[r2SCAN] In2PdMg2 in I41/amd: heat of formation = -0.34 eV/atom
[r2SCAN] Cu10YCa in Pmmm: heat of formation = -0.15 eV/atom
[r2SCAN] Y2SbO2 in I4/mmm: electric field gradient V_zz at Y = 5.32 ×10²¹ V/m², asymmetry parameter η of the Y EFG tensor = 0.00, electric field gradient V_zz at Sb = -37.4 ×10²¹ V/m², asymmetry parameter η of the Sb EFG tensor = 0.00, absolute value of eQV_zz/h at the antimony nucleus = 491 MHz, highest Sb NQR frequency = 147 MHz
[r2SCAN+U] PbWF5 in C2/c: convex hull distance ΔE_hull = 26 meV per atom, ρ = 6.53 g/cm³
[r2SCAN+rVV10] PdK2P2S6 in Pnma: nearest-neighbour P–S distance = 1.97 Å, nearest-neighbour Pd–S distance = 2.35 Å, nearest-neighbour K–S distance = 3.26 Å
[r2SCAN] MnWNbTa in P4mm: average net Bader charge per Ta atom = 0.70 e, average net Bader charge per Nb atom = 0.73 e, average net Bader charge per W atom = -0.78 e, average net Bader charge per Mn atom = -0.65 e
[r2SCAN] LiCaP3O9 in P-1: average net Bader charge per Li atom = 0.92 e, average net Bader charge per Ca atom = 1.69 e, average net Bader charge per P atom = 3.88 e, average net Bader charge per O atom = -1.58 e
[r2SCAN] La2Mg12Ag5 in R-3m: real part of the dielectric function at 633 nm = -13, dielectric loss factor ε″ at 633 nm wavelength = 16
[r2SCAN] Sn2Pd4MgLi in R-3m: volume-specific absorption cross-section σ_abs/V of a small sphere in H₂O (400–700 nm) = 38 μm²/μm³, volume-specific absorption cross-section σ_abs/V of a small sphere in H₂O (700–1350 nm) = 1.6 μm²/μm³
[r2SCAN] RuTlNaF6 in P312: convex hull distance ΔE_hull = 28 meV per atom, E_coh = 3.91 eV/atom, ρ = 4.54 g/cm³, SOC-corrected formation energy = -2.248 eV/atom
[r2SCAN+rVV10] C6H7N3O2 in P21/c: nearest-neighbour H–N distance = 1.01 Å, nearest-neighbour C–H distance = 1.08 Å, nearest-neighbour O–N distance = 1.24 Å, nearest-neighbour C–N distance = 1.35 Å
[r2SCAN] Nb3YS6 in P63/mcm: in-plane (ab) electron effective mass = 0.61 mₑ, electron m* (∥ c) = 0.42 mₑ